compound, symmetry, method, result
Ta4CN, C2/m, r2SCAN meta-GGA, resistivity times mean free path along worst axis 12.2 ×10⁻¹⁶ Ω m²
Sr4InGa2, R-3m, r2SCAN meta-GGA, resistivity times mean free path along worst axis 53.2 ×10⁻¹⁶ Ω m²; spin polarisation of current -82 %
BaCuSn2, Cmcm, r2SCAN meta-GGA, resistivity times mean free path along worst axis 105 ×10⁻¹⁶ Ω m²
Fe5NiRh6, Cmmm, r2SCAN meta-GGA, resistivity times mean free path along worst axis 18.3 ×10⁻¹⁶ Ω m²; spin polarisation of current 82 %
CaPd6Ag5, Immm, r2SCAN meta-GGA, resistivity times mean free path along worst axis 18.0 ×10⁻¹⁶ Ω m²
YMg2Al9, R-3m, r2SCAN meta-GGA, resistivity times mean free path along worst axis 12.0 ×10⁻¹⁶ Ω m²
Y4Ru3Cu, P4/mmm, r2SCAN meta-GGA, resistivity times mean free path along worst axis 16.6 ×10⁻¹⁶ Ω m²
D022 TaAl3, I4/mmm, r2SCAN meta-GGA, resistivity times mean free path along worst axis 63.3 ×10⁻¹⁶ Ω m²
IrGa3, Cmcm, r2SCAN meta-GGA, resistivity times mean free path along worst axis 26.9 ×10⁻¹⁶ Ω m²
Zr2Nb2Pt, I4/mmm, r2SCAN meta-GGA, resistivity times mean free path along worst axis 13.2 ×10⁻¹⁶ Ω m²
Mg3Pt2Sn2, P63/mmc, r2SCAN meta-GGA, resistivity times mean free path along worst axis 27.1 ×10⁻¹⁶ Ω m²
TiFe2Co5, I4/mmm, r2SCAN meta-GGA, resistivity times mean free path along worst axis 14.5 ×10⁻¹⁶ Ω m²; spin polarisation of current 59 %
Ba2Pd4SbAs3, P-4m2, r2SCAN meta-GGA, resistivity times mean free path along worst axis 86.6 ×10⁻¹⁶ Ω m²
La4MgNi2, Cc, r2SCAN meta-GGA, resistivity times mean free path along worst axis 42.3 ×10⁻¹⁶ Ω m²
Cs3Ag2CaBr9, P-3m1, r2SCAN+rVV10, resistivity times mean free path along worst axis 232 ×10⁻¹⁶ Ω m²
Sr2Au4In2Ga, I4/mmm, r2SCAN meta-GGA, resistivity times mean free path along worst axis 15.7 ×10⁻¹⁶ Ω m²